With DFT (PBEsol), we obtain for V_Al[0] in Al1 Hf1 Pt1 (space group P31m, trigonal) (27-atom cell, chemical potentials of the pure elements) a ΔE_f of 2.59 eV. Calculations on Pt4 Sr1 Y4 (space group C2/m, monoclinic) with PET-OMAD-S (machine-learned potential) yield a formation energy of -1.01 eV atom⁻¹. With HSE06 hybrid DFT, we obtain for a (110) film of Bi3SbS6 (about 8 Å thick (on the ordered crystal's own axes), with Te for the outermost S) a CBM depth below vacuum of 4.38 eV. With PET-OMat-S (machine-learned potential), we obtain for Ag4 Al3 Ga1 Te8 (space group P1, triclinic) a V/N of 31.0 Å3/atom. Calculations on Ni1 Pt2 Zn1 (space group I4/mmm, tetragonal) with TM (remark: doubtful: it includes the strain energy of another functional's geometry) yield a formation energy of -0.32 eV atom⁻¹. With DFT (PBEsol), we obtain for C2 Hf1 N1 Ti2(110) surface (space group I4mm, tetragonal) (film 6.6 angstroms in thickness) a work function φ of 3.62 eV. Calculations on Ta2V2N3 (space group Fmmm) with r2SCAN meta-GGA yield a V/N of 10.8 Å3/atom. Calculations on N_O (site 3 of 3) in In1 Na3 O8 P2 (space group C2/m, monoclinic) (1 out of 24) with HSE06 hybrid DFT yield a calculated maximum gap around the Fermi energy of 2.803 eV, a calculated HOMO-LUMO gap of 2.803 eV, a total magnetization of the cell of 1 μ_B and a maximum site-projected spin moment of 0.571 μ_B. Calculations on As2 B1 Ga2 Sb1(100) surface (space group Imm2, orthorhombic) (film 7.8 angstroms in thickness) with DFT (PBEsol) yield a CBM depth below vacuum of 4.48 eV. Calculations on Al4 Ni1 Zn1(110) surface (space group I4_1/amd, tetragonal) (film 8.2 angstroms in thickness) with DFT (PBEsol) yield a surface energy γ of 1.45 J m⁻². Calculations on the (010) surface of BaMg5Pt2 (space group Immm) (4.1 Å film) with HSE06 hybrid DFT (remark: doubtful) yield a density of states N(E) averaged over approximately E_F ± 0.2 eV of 0.460 states/eV per atom. Calculations on Si_i[0] in Ge6 Si5 Sn1 (space group P2, monoclinic) (24-atom cell, chemical potentials of the pure elements) with r2SCAN meta-GGA yield a ΔE_f of 4.24 eV. With DFT (PBEsol), we obtain for In2 O4 Pb1 (space group Fd-3m, cubic) a formation energy of -1.50 eV atom⁻¹. Calculations on Ir3 Ti5 (space group P6_3/mcm, hexagonal) with DFT (PBEsol) yield a density of states N(E) averaged over approximately E_F ± 0.4 eV of 1.044 states/eV per atom. With r2SCAN meta-GGA, we obtain for Au1 Ba1 Mg2(001) surface (space group Cmcm, orthorhombic) (film 12.6 angstroms in thickness) a work function φ of 3.15 eV. With CAM-B3LYP, we obtain for cubic BaSi2 (remark: doubtful) a calculated maximum gap around the Fermi energy of 2.763 eV and a calculated HOMO-LUMO gap of 2.763 eV. Measurements on BaSi2 (phase not stated) find a band gap of 1.3 eV (indirect, approximate). Calculations on As substituting for Se (next to 1 Cd and 3 Hg) in Cd2Hg2Se3Te (space group P3m1) (1 in 12) with r2SCAN meta-GGA yield a lattice parameter along the a axis of 4.407 Å, a lattice constant c of 14.56 Å, an average distance from the dopant site to its 4 nearest neighbors of 2.567 Å and a relative change in volume per atom of -0.479 %. With r2SCAN meta-GGA, we obtain for the (001) surface of FePd5Cu6 (space group Immm) (5.7 Å film) a density of states N(E) averaged over approximately E_F ± 0.2 eV of 0.590 states/eV per atom, a spin polarization around the Fermi energy of -39.01 % and a maximum site-projected spin moment of 3.386 μ_B. With r2SCAN+rVV10, we obtain for Ga substituting for Pt in Pt2Ni3 (space group I4/mmm) (1 in 10) a density of states N(E) averaged over approximately E_F ± 0.4 eV of 1.060 states/eV per atom, a spin polarization around the Fermi energy of -59.84 %, a total magnetization of the cell of 13.38 μ_B and a maximum site-projected spin moment of 0.843 μ_B. Calculations on Cl substituting for Se (next to 4 Hg) in Hg2ZnSe3 (space group P3m1) (1 in 12) with DFT (PBEsol) (remark: doubtful) yield a substitutional energy of -0.02 eV. With PBEsol+D3, we obtain for anticotunnite Li2O(010) surface (film 9.3 angstroms in thickness) a CBM depth below vacuum of 1.18 eV. With vdW-DF-cx, we obtain for Se substituting for P in MgHgSn2P4 (space group I-4) (1 in 16) a calculated maximum gap around the Fermi energy of 0.524 eV and a calculated HOMO-LUMO gap of 0.000 eV. With r2SCAN meta-GGA, we obtain for Ge_Ga in Ga1 Pt2 Ti1 (space group Pmmn, orthorhombic) (1 out of 8) a substitutional energy of 0.73 eV. With r2SCAN meta-GGA, we obtain for As1 In4 P2 Sb1(11-20) surface (space group P3m1, trigonal) (film 4.3 angstroms in thickness) an IP of 5.56 eV.